DFT results

GFN1-xTB (tight binding) gives ordered Sn₀.₂₅Ge₀.₆₂₅Si₀.₁₂₅ (space group Ama2) an energy relative to the I-4 order of 16.51 meV/atom.
rigid-ion Morse (force field) predicts that SrCaZrTiO₆ (space group P-42c) has an energy relative to the I-4 order of 10.35 meV/atom.
DFT-PBEsol gives Ag₂MgGeS₄ (space group Fmm2) an energy relative to the I-4 order of 14.78 meV/atom.
r²SCAN+D3(BJ) predicts that zinc gallium telluride (ZnGa₂Te₄) (space group Fmm2) (remark: doubtful: it includes the strain energy of another functional's geometry) has an energy relative to the I-4 order of 7.566 meV/atom.
SevenNet-l3i5+D3(BJ) (machine-learned potential) gives Ag₂GaAlS₄ (space group Fmm2) an energy relative to the I-4 order of 23.02 meV/atom.
B3LYP gives In₂GaAlN₄ (space group Aem2) (remark: doubtful: it includes the strain energy of another functional's geometry) an energy relative to the I-4 order of 8.344 meV/atom.
PBE+D3(BJ) gives Ag₂CdGeSe₄ (space group Aem2) an energy relative to the I-4 order of 5.167 meV/atom.
PBE+D3(BJ) predicts that ZnIn2Se4 (space group Aem2) has an energy relative to the I-4 order of 9.314 meV/atom.